| compound | symmetry | system | functional | remark | result |
|---|---|---|---|---|---|
| W₂C | P-31m | point defect Oᵢ, ground-state configuration, O adjacent to 4 W and 3 C | r2SCAN meta-GGA | rough, from a coarse k-mesh | relaxation volume 7.8 Å3 |
| 4H-SiC | - | point defect Nb_{Si}, lowest-energy configuration for each charge state | DD-r2SCAN | not checked against measurements | relaxation volume at charge -1, Fermi level at the top of the valence band 10.0 Å3; relaxation volume of the defect with charge -1, electron chemical potential at the CBM 9.5 Å3; rate of change of the formation energy with equibiaxial tensile strain in (001), charge -1, Fermi level at the top of the valence band -319 meV/%; strain coefficient of the formation energy for uniaxial stress along [100], tension positive, charge state q = -1, EF = VBM -127 meV/% |
| zinc-blende ZnS | F-43m | point defect S_{Zn}, lowest-energy configuration for each charge state | DD-r2SCAN | not checked against measurements | relaxation volume at charge -1, Fermi level at the top of the valence band 11.3 Å3; relaxation volume of the defect with charge -1, electron chemical potential at the CBM 1.4 Å3; minimum dE_f/dε over defect orientations for biaxial tensile strain in the (001) plane, q = -1, EF at the VBM -57 meV/%; max. slope of formation energy vs. (001) biaxial tensile strain across orientational variants of the defect, q = -1, EF = VBM -39 meV/%; dE_f/dε for uniaxial stress ∥ [110] (ε > 0 in tension, q = -1, EF = E_VBM, min. over orientations) -53 meV/%; max ∂E_form/∂ε for [110] uniaxial stress, tension positive, maximum taken over orientations, charge state q = -1, εF = VBM -6 meV/% |
| HfSiO₄ | I4₁/amd | Hᵢ–La_{Hf} complex, lowest-energy configuration for each charge state | HSE06 hybrid DFT | not checked against measurements | relaxation volume at charge +1, Fermi level at the top of the valence band 18.9 Å3; relaxation volume of the defect with charge +1, electron chemical potential at the CBM 22.9 Å3 |
| theta-Al₂O₃ | C2/m | V_{O}–Mg_{Al} complex, lowest-energy configuration for each charge state | r2SCAN meta-GGA | not checked against measurements | relaxation volume at charge +1, Fermi level at the top of the valence band 5.2 Å3; relaxation volume of the defect with charge +1, electron chemical potential at the CBM 12.4 Å3; rate of change of the formation energy with equibiaxial tensile strain in (001), charge +1, Fermi level at the top of the valence band -20 meV/%; strain coefficient of the formation energy for uniaxial stress along [100], tension positive, charge state q = +1, EF = VBM 4 meV/% |
| w-AlN | - | Si_{Al}–Hf_{Al} complex, lowest-energy configuration for each charge state | DD-r2SCAN | not checked against measurements | relaxation volume at charge -1, Fermi level at the top of the valence band 12.3 Å3; relaxation volume of the defect with charge -1, electron chemical potential at the CBM 5.2 Å3; rate of change of the formation energy with equibiaxial tensile strain in (001), charge -1, Fermi level at the top of the valence band -305 meV/%; dE_f/dε for uniaxial stress ∥ [100] (ε > 0 in tension, q = -1, EF = E_VBM, min. over orientations) -117 meV/%; max ∂E_form/∂ε for [100] uniaxial stress, tension positive, maximum taken over orientations, charge state q = -1, εF = VBM -104 meV/% |
| quartz (SiO₂) | P3₂21 | Naᵢ–Al_{Si} complex, lowest-energy configuration for each charge state | r2SCAN meta-GGA | not checked against measurements | relaxation volume ΔV_rel of the 0 charge state 25.3 Å3; rate of change of formation energy with (001) in-plane biaxial tensile strain at charge 0 -135 meV/%; dE_f/dε for uniaxial stress ∥ [100] (ε > 0 in tension, q = 0, min. over orientations) -84 meV/%; rate of change of the formation energy with uniaxial-stress tensile strain along [100], q = 0, highest value over orientations -36 meV/% |
| zinc-blende GaAs | - | Hᵢ–Si_{Ga} complex, lowest-energy configuration for each charge state | DD-r2SCAN | - | relaxation volume ΔV_rel of the 0 charge state -0.7 Å3; rate of change of formation energy with (001) in-plane biaxial tensile strain at charge 0 4 meV/%; dE_f/dε for uniaxial stress ∥ [110] (ε > 0 in tension, q = 0, min. over orientations) -2 meV/%; rate of change of the formation energy with uniaxial-stress tensile strain along [110], q = 0, highest value over orientations 6 meV/% |